Q: What does vdW-DF-C09 give for LiBa$_2$NbO$_6$ (Fm-3m, no. 225)?
A: The calculated band gap is 0.00 eV.